Simulation summary

Task: estimate the optB86b-vdW result for BiTlCl6 in C2.
Answer: volume 29.6 Å³ per atom

Task: estimate the HSE06 hybrid DFT result for kyawthuite (bismuth antimonate).
Answer: calculated least direct gap 4.54 eV

Task: estimate the DFT (PBE) result for NaAlSi in P4/nmm.
Answer: density 2.06 g/cm³, energy above competing phases -87 meV/atom, cohesive energy 3.12 eV/atom and states at Fermi level 0.17 per eV per atom

Task: estimate the Quantum ESPRESSO (PBE, equivalent core) result for the sulfur-bridged dimer F-Si(O)(O)-S-Si-OH strained by +1.5%.
Answer: Si 2p shift of the right atom 1.37 eV

Q: What does learned potential, on a structure that it relaxed and DFT didn't give for a (10-10)-oriented CaCu5-type Cu5La surface?
A: The adsorption energy of H by a learned potential, on a structure that it relaxed and DFT didn't is -0.68 eV, the adsorption energy of CH3 by a learned potential, on a structure that it relaxed and DFT didn't is 0.12 eV and the adsorption energy of H less that of CH3 by a learned potential, on a structure that it relaxed and DFT didn't is -0.80 eV.

Q: What does RPBE give for the (10-10) surface of breithauptite (NiSb) in P63/mmc?
A: The adsorption energy of H by RPBE is -0.09 eV, the adsorption energy of CH3 by RPBE is 1.12 eV and the adsorption energy of H less that of CH3 by RPBE is -1.21 eV.

Task: estimate the DFT (PBE) result for CsCl-type YTl in Pm-3m.
Answer: magnetic moment 0.00 μB per atom

Q: What does vdW-DF3-opt2 give for Al2MgTe4 in P3m1?
A: The formation energy is -0.53 eV per atom.

Task: estimate the r2SCAN+rVV10 result for tritin tetroxide in P21/c.
Answer: formation energy -1.65 eV per atom

Q: What does r2SCAN+rVV10 give for marcasite-type nickel diantimonide?
A: The magnetic moment is 0.00 μB per atom.

Q: What does r2SCAN meta-GGA give for Co2ZrU in Fm-3m?
A: The density is 10.57 g/cm³, the energy above competing phases is 227 meV/atom, the cohesive energy is 5.15 eV/atom and the states at Fermi level is 1.42 per eV per atom.

Task: estimate the learned potential, on a structure that it relaxed and DFT didn't result for the (102) surface of LaCuOSe in P4/nmm.
Answer: adsorption energy of CO by a learned potential, which relaxed the structure -0.43 eV

Q: What does r2SCAN+rVV10 give for rock-salt LaP in Fm-3m?
A: The formation energy is -1.82 eV per atom.
In the lab, LaP (Fm-3m) shows a formation enthalpy of -72.2 kcal/mol (NaCl type).

Task: estimate the DFT code (LDA, rigid bands) result for H|Ge1Si1|Cl at −3% strain with 6×10¹² holes per cm².
Answer: Stark shift of the gap 37 meV

Task: estimate the PET-MAD result for a (110)-oriented Zn2CuPd surface in Fm-3m.
Answer: transition-state energy for splitting H2 by a learned potential, which relaxed the structures 0.40 eV and energy of H2's fragments side by side by a learned potential, which relaxed the structures -0.48 eV

Task: estimate the r2SCAN meta-GGA result for CuLaSi in P63/mmc.
Answer: density 5.94 g/cm³, energy above competing phases -42 meV/atom, cohesive energy 4.84 eV/atom and states at Fermi level 0.25 per eV per atom